Calculated properties

Formula & System & Functional & Remark & Total ionization cross section at an incident electron energy of 70 eV [Å²] & Total ionization cross section at an incident electron energy of 100 eV [Å²] & Total ionization cross section at an incident electron energy of 200 eV [Å²] & Total ionization cross section at an incident electron energy of 500 eV [Å²] & Total ionization cross section at an incident electron energy of 1000 eV [Å²] \\
\hline
gaseous Te(SMe)2 & name: bis(methanethiolato)tellurium & binary-encounter-Bethe (BEB) theory on G0W0 levels//ωB97X-D3(BJ) & not checked against measurements & 20.2 & 18.8 & 13.9 & 7.76 & 4.60 \\